Simulation summary

MgZn3F8 (Immm) by DFT-PBEsol (remark: doubtful) => hole mass (harmonic mean over directions) 1.958 m_e
monoclinic ordered HfS1.5Se0.5 (Cm) by rVV10 => hole mass (harmonic mean over directions) 0.418 m_e, shear modulus (Hill average) 24.59 GPa, Young's modulus (Hill average) 60.90 GPa, Poisson's ratio (Hill average) 0.238
InPN2O (Cm) by mBJ => hole mass (harmonic mean over directions) 2.946 m_e
BN (P-6m2) by DFT (LDA) (remark: doubtful) => hole mass (harmonic mean over directions) 0.886 m_e
cubic K2AgSbCl6 (Fm-3m) by DFT-PBEsol => hole mass (harmonic mean over directions) 0.348 m_e, highest zone-centre vibration of the computed cell 281.2 cm⁻¹
trigonal Sn2GeSeTe2 (P3m1) by DFT (LDA) (remark: doubtful) => hole mass (harmonic mean over directions) 0.326 m_e
ScTaO4 (I-4m2) by mBJ (remark: doubtful) => hole mass (harmonic mean over directions) 2.442 m_e
monoclinic Ge4Bi3SbTe10 (Pm) by DFT (r2SCAN) (remark: doubtful: the gap is so narrow that the bands may be inverted) => hole mass (harmonic mean over directions) 0.203 m_e
orthorhombic ordered Sc0.5In0.5N (Pmmn) by WC (remark: doubtful) => hole mass (harmonic mean over directions) 0.581 m_e
monoclinic ordered In0.6Al0.4As0.2Sb0.8 (Cm) by DFT (LDA) (remark: doubtful: the gap is so narrow that the bands may be inverted) => hole mass (harmonic mean over directions) 0.062 m_e
triclinic ordered Na0.5Li0.5CuO2 (P-1) by r2SCAN+D3(BJ)-ATM => hole mass (harmonic mean over directions) 2.632 m_e, shear modulus (Hill average) 45.60 GPa, Young's modulus (Hill average) 115.9 GPa, highest zone-centre vibration of the computed cell 679.1 cm⁻¹, energy of mixing from NaCuO2 and LiCuO2 in the C2/m structure 23.06 meV/atom, Poisson's ratio (Hill average) 0.270
orthorhombic ordered Sn0.25Si0.25Ge0.5O2 (Immm) by PBE+D3(BJ) => hole mass (harmonic mean over directions) 1.359 m_e
monoclinic GaAl2B5N8 (Pm) by DFT-PBEsol => hole mass (harmonic mean over directions) 1.075 m_e, shear modulus (Hill average) 173.9 GPa, Young's modulus (Hill average) 431.0 GPa, Poisson's ratio (Hill average) 0.239, Vickers hardness (empirical estimate) 26.26 GPa, longitudinal speed of sound in a polycrystal 11.38 km/s
monoclinic indium(II) selenide, atomically thin sheet, 4 monolayers by DFT (LDA) => hole mass (harmonic mean over directions) 1.006 m_e
CuAlW2O8 (C2/c) by DFT-PBEsol => hole mass (harmonic mean over directions) 2.454 m_e
monoclinic ordered InTe0.5Se0.25S0.25 (Pm), atomically thin sheet, 1-layer by DFT (LDA) => hole mass (harmonic mean over directions) 0.245 m_e
cubic Cu4OS (P-43m) by DFT (LDA) => hole mass (harmonic mean over directions) 0.349 m_e
orthorhombic ordered Sb2Se2.5S0.5 (Pmn2_1) by r2SCAN+D3(BJ) => hole mass (harmonic mean over directions) 0.867 m_e
monoclinic ordered In0.5Al0.5Sb0.25P0.25As0.5 (Pm) by DFT (r2SCAN) => hole mass (harmonic mean over directions) 0.352 m_e, energy of mixing from InAlPAs and InAlSbAs in the Pmn21 structure 16.21 meV/atom
monoclinic ordered Na2Se2.5S0.5 (Cm) by r2SCAN+rVV10 => hole mass (harmonic mean over directions) 1.154 m_e, energy of mixing from Na2S3 and Na2Se3 in the Cmc21 structure 16.46 meV/atom
rhombohedral ordered LuAl0.75Ga0.25O3 (R3) by PBE+D3(BJ) => hole mass (harmonic mean over directions) 1.779 m_e
SnGeSi6C8 (Cm) by PBE+rVV10L => hole mass (harmonic mean over directions) 0.544 m_e
monoclinic Pb6S5Se (C2/m) by DFT-PBE (remark: doubtful: the gap is so narrow that the bands may be inverted) => hole mass (harmonic mean over directions) 0.106 m_e
rhombohedral ordered Cd0.2Zn0.8S0.6Te0.4 (R3m) by PBE+D3(BJ) => hole mass (harmonic mean over directions) 0.226 m_e